Simulation summary

[r2SCAN+rVV10] Mg_n cluster (n = 6) on silylated α-cristobalite SiO2(101) (OSiMe3 coverage 2.4 nm⁻², OH coverage 2.4 nm⁻²), most stable of the structures adsorbed flat (remark: the flat form isn't level): smallest Mg-Mg separation within the cluster = 3.09 Å, shortest distance to a surface H atom = 3.16 Å, cluster charge by Bader (QTAIM) partitioning = 0.22 e, Hirshfeld net spin population N↑ − N↓ of the cluster = 0.0 μ_B, adhesion energy from a single-point free-cluster reference at the supported geometry (positive if bound) = 0.56 eV
[r2SCAN+rVV10] Mg2 adsorbed on single-layer 1T-PtSe2, most stable of the structures adsorbed flat: smallest Mg-Mg separation within the cluster = 2.97 Å, shortest distance to a surface Se atom = 2.68 Å, Hirshfeld net spin population N↑ − N↓ of the cluster = 0.0 μ_B, adhesion energy from a single-point free-cluster reference at the supported geometry (positive if bound) = 1.96 eV